Computed values

* titanium aluminide (TiAl) (P4/mmm, #123), one Br atom captured by the Al monovacancy, Br adjacent to 8 Ti and 4 Al: r²SCAN (remark: run without spin, though r2SCAN would give the crystal moments) vibrational energy ħω of Br in the fixed host (lowest of three modes) 9 meV, vibrational energy ħω of Br in the fixed host (middle of three modes) 13 meV, vibrational energy ħω of Br in the fixed host (highest of three modes) 13 meV
* TiSi (Pnma), interstitial Br, most stable site, Br takes a site of Si and pushes that atom out, Br next to 5 Ti and 2 Si, host Si displaced off the lattice sites: r²SCAN vibrational energy ħω of Br in the fixed host (lowest of three modes) 23 meV, vibrational energy ħω of Br in the fixed host (middle of three modes) 25 meV, vibrational energy ħω of Br in the fixed host (highest of three modes) 31 meV
* tantalum monocarbide (TaC) (Fm-3m, #225), one Br atom captured by the Ta monovacancy, Br with 5 Ta and 9 C neighbors, host C shifted to off-lattice positions: r²SCAN vibrational energy ħω of Br in the fixed host (lowest of three modes) 20 meV, vibrational energy ħω of Br in the fixed host (middle of three modes) 33 meV, vibrational energy ħω of Br in the fixed host (highest of three modes) 33 meV